hexagonal Tb(0001)/hexagonal ZrB2(0001) junction, coincidence cell 2 by r2SCAN+rVV10 → work per unit area to separate the interface into two free surfaces 5.25 J m⁻², shortest interfacial contact distance 2.64 Å, ΔΦ (Tb relative to ZrB2) -2.84 eV
P21/m HfTe3(001) on F-43m CdTe(110) by r2SCAN+rVV10 → shortest interfacial contact distance 3.68 Å, interfacial dipole -0.000696 eV
rhombohedral Cr2O3(10-11)/cubic BaTe(100) junction by r2SCAN+rVV10 → work per unit area to separate the interface into two free surfaces 0.895 J m⁻², shortest interfacial contact distance 2.55 Å, interfacial dipole 0.906 eV
R-3m YOF(0001) on Fm-3m HgF2(111) by r2SCAN+rVV10 with HSE06 band edges → barrier height for holes going from YOF to HgF2 1.44 eV, barrier height for electrons going from HgF2 to YOF 5.62 eV
cubic PdCu3(110)/orthorhombic Na2S5(011) junction by r2SCAN+rVV10 → shortest interfacial contact distance 2.21 Å, interfacial dipole 0.182 eV
Ca2Pd3O8 in R-3m, #166 by r²SCAN → cell volume per atom 12.9 Å³/atom
Pm-3m CsCl(110) on F-43m BeS(110) by r2SCAN+rVV10 with HSE06 band edges → barrier height for holes going from CsCl to BeS -1.53 eV, barrier height for electrons going from BeS to CsCl 0.975 eV
R-3m RbLaO2(0001) on I-42d AgAlTe2(103) by r2SCAN+rVV10 → work per unit area to separate the interface into two free surfaces 0.314 J m⁻², shortest interfacial contact distance 3.36 Å, interfacial dipole -2.90 eV